Simulation summary

compound & space group & system & experimental value & functional & remark & result \\
\hline
arsenopyrite FeAsS & - & under biaxial strain of -2.25% in the (001) plane, other dimensions fixed & unstrained FeAsS (P21/c): band gap 0.78 eV & AM05 & - & computed electronic band gap 0.77 eV \\
TaW3S6Te2 & P-6m2, No. 187 & -1.5% isotropic strain within the (0001) plane & - & PBE+D3(BJ) & - & (0001) out-of-plane strain 0.409 % \\
GeNbCSn & R3m & - & - & rev-vdW-DF2 & - & heat of formation 0.36 eV atom⁻¹ \\
Al2TaNbO8 & Cm & -0.75% biaxial strain in the (001) plane & - & DFT (LDA) & - & computed electronic band gap 3.59 eV \\
barium aluminum zirconium oxide (BaAl2ZrO6) & P21/m, No. 11 & - & - & rev-vdW-DF2 & - & computed electronic band gap 2.18 eV \\
Te & Pm-3m, No. 221 & - & Te (hexagonal, P3121): bulk modulus 23.02 GPa & DFT (PBE) & - & B0 51 GPa \\
ordered WSe1.5S0.5 & Cm, No. 8 & +3% isotropic strain within the (100) plane & - & PBE+D3(BJ) & - & lattice parameter along the a axis 12.57 angstrom; lattice parameter b 3.350 angstrom; lattice constant c 5.799 angstrom; ρ_calc 8.756 g/cm3; mean NN distance 2.489 angstrom; shortest Se–neighbor distance in the first coordination shell 2.549 angstrom \\
B2 MnHg & - & under biaxial strain of +3% in the (111) plane, other dimensions fixed & - & DFT (PBE) & - & net magnetic moment μ 0.00 μ_B/atom \\
As2S3 & - & sheet & - & HSE06@PBE & - & IP 6.30 eV \\
NiAs-type PtSn & P63/mmc, No. 194 & - & - & MACE-MPA-0 (machine-learned potential) & - & lowest zone-centre optic mode frequency (negative when imaginary) 77.41 1/cm \\
potassium indium fluoride (KInF4) & I-4m2, No. 119 & - & - & DFT (PBEsol) & without LO-TO splitting & highest phonon wavenumber at q = 0 (without LO–TO splitting) 510 1/cm \\
CaAl2HfO6 & Imm2 & at 9 GPa & - & PW91 & - & computed electronic band gap 4.18 eV \\